BN [F-43m], recoiling N atom, bonded to 4 B, 184-atom cell at 0 K, kicked about 3° off [111], 68° from pointing at a bonded neighbour, on a line that passes 0.2 Å from the B atom 4.7 Å ahead
functional: r2SCAN molecular dynamics
remark: not checked against measurements; from the kinematics of one head-on collision with a free atom
minimum H ion energy to give the threshold recoil (for any lasting damage): 124 eV
minimum He ion energy to give the threshold recoil (for any lasting damage): 45.0 eV
minimum B ion energy to give the threshold recoil (for any lasting damage): 31.6 eV
minimum F ion energy to give the threshold recoil (for any lasting damage): 31.8 eV
minimum Ar ion energy to give the threshold recoil (for any lasting damage): 40.5 eV
minimum As ion energy to give the threshold recoil (for any lasting damage): 58.6 eV

WSe2, W primary knock-on atom (PKA), 2H polytype, bonded to 6 Se, 150-atom cell at 0 K, at r2SCAN+rVV10's lattice, kicked about 3° off [0001], 48° from pointing at a bonded neighbour, on a line that passes 0.2 Å from the Se atom 4.9 Å ahead
functional: r2SCAN molecular dynamics
remark: not checked against measurements; from the kinematics of one head-on collision with a free atom
minimum H ion energy to give the threshold recoil (for any lasting damage): 756 eV
minimum He ion energy to give the threshold recoil (for any lasting damage): 197 eV
minimum B ion energy to give the threshold recoil (for any lasting damage): 78.2 eV
minimum F ion energy to give the threshold recoil (for any lasting damage): 48.3 eV
minimum Ar ion energy to give the threshold recoil (for any lasting damage): 28.0 eV
minimum As ion energy to give the threshold recoil (for any lasting damage): 19.9 eV

GaSb [F-43m], recoiling Sb atom, bonded to 4 Ga, 144-atom cell at 0 K, kicked along [0.17 -1 0.01], 48° from pointing at a bonded neighbour, on a line that passes 1.8 Å from the Ga atom 4.8 Å ahead
functional: r2SCAN molecular dynamics
remark: not checked against measurements; from the kinematics of one head-on collision with a free atom
minimum H ion energy to give the threshold recoil (for any lasting damage): 461 eV
minimum He ion energy to give the threshold recoil (for any lasting damage): 122 eV
minimum B ion energy to give the threshold recoil (for any lasting damage): 50.1 eV
minimum F ion energy to give the threshold recoil (for any lasting damage): 32.1 eV
minimum Ar ion energy to give the threshold recoil (for any lasting damage): 20.2 eV
minimum As ion energy to give the threshold recoil (for any lasting damage): 15.9 eV